Simulation summary

Formula & Space group & System & Theory & Result \\
\hline
COS & R3m & - & MACE-MPA-0+D3(BJ) (machine-learned potential) & cell volume per atom 23.2 A^3/atom \\
IrNiCu3Al5 & Cm, No. 8 & - & r2SCAN meta-GGA & shortest Al–neighbor distance in the first coordination shell 2.428 Å; first-shell Al bond distance (max.) 2.960 Å \\
MgSi2 & P42/mnm & - & r2SCAN meta-GGA & density of states within about 0.2 eV of the Fermi energy 0.321 states/eV per atom \\
AgAu3In4O8 & Imm2, No. 44 & - & DFT (PBEsol) & enthalpy of formation -1.06 eV atom⁻¹ \\
SrScAuSe3 & P2_1/m, No. 11 & - & PET-OMAD-S (machine-learned potential) & cell volume per atom 23.3 A^3/atom \\
GdRuGe2 & P2_1/m, No. 11 & - & PBEsol+SOC & density of states within about 0.2 eV of the Fermi energy 0.497 states/eV per atom; max. atomic spin moment ms 6.735 Bohr magnetons; magnitude of the largest atomic orbital magnetic moment 0.071 Bohr magnetons \\
NbP2 & C2/m, No. 12 & +1% biaxial strain in the (001) plane & r2SCAN meta-GGA & strain energy Es 3.062 meV/atom; mean biaxial stress (tension positive) 2.931 GPa \\
Cs2Na2NiPdSe4 & Pmm2 & - & DFT (PBEsol) & cell volume per atom 27.5 A^3/atom \\
H8NC3Cl & P2_1/c, No. 14 & -1.2% uniaxial strain along [010] & r2SCAN+D3(BJ)-ATM & softest optical mode frequency at q = 0 (negative if unstable) 31.61 cm^-1; average ε∞ 2.498; mean long-wavelength refractive index 1.580 \\
HfNbPtS6 & P3m1 & +1% uniaxial strain along [11-20] & rev-vdW-DF2 & cell volume per atom 20.1 A^3/atom \\
Fe4AlSi3 & P4/mmm, No. 123 & -0.8% biaxial strain in the (100) plane & r2SCAN meta-GGA & cell parameter along the c axis 5.461 Å; volumetric mass density 6.762 g cm⁻³; average nearest-neighbor distance ⟨dNN⟩ 2.351 Å; shortest Al–neighbor distance in the first coordination shell 2.385 Å; first-shell Al bond distance (max.) 2.404 Å; relative change in the (100) interplanar spacing 0.497 % \\
HfTaAl & P63/mmc & - & rVV10 & density of states within about 0.2 eV of the Fermi energy 0.387 states/eV per atom \\